First-principles data

(110)-oriented SrTiO3/BaZrO3 perovskite superlattice, 2:2 cation layers per repeat, no external stress by GGA-PBEsol (remark: not checked against measurements) → ΔEf w.r.t. 0.5 SrTiO3 + 0.5 BaZrO3 (both perovskite) 121.8 meV per formula unit